formula & symmetry & case & functional & remark & result \\
\hline
Fe$_8$O$_9$(OH)$_6$ & C2/m & - & r2SCAN+U+rVV10 & - & maximum magnetic moment on an individual atom 3.92 μ_B; magnetization 0.00 T; FM stabilisation energy against the most favourable competing order -211.6 meV per magnetic atom \\
Na$_2$VO(SO$_4$)$_2$ & Cc & - & r2SCAN+U+rVV10 & the magnetic order is undecided & total magnetic moment per atom 0.00 Bohr magnetons per atom \\
Sr$_4$ScHO$_5$ & R-3m & - & r²SCAN & - & E$_{form}$ -2.80 eV atom⁻¹ \\
LiCaFeN$_2$ & P3m1 & (11-20) facet & r²SCAN & - & ionization energy 2.89 eV \\
V$_2$MoO$_8$ & Pmmn & - & r2SCAN+rVV10 & - & E$_{form}$ -2.32 eV atom⁻¹ \\
Li$_2$Ti$_2$Tc$_2$O$_9$ & P-3c1 & - & r²SCAN & - & maximum magnetic moment on an individual atom 1.58 μ_B; magnetization 0.00 T; FM stabilisation energy against the most favourable competing order -153.1 meV per magnetic atom \\
CuNi2PtO5 & Cmmm & - & r2SCAN+U & the magnetic order is undecided & total magnetic moment per atom 0.01 Bohr magnetons per atom \\
Cr2Si5O12 & P1 & - & r2SCAN+U & - & volume per atom 13.9 Å3/atom \\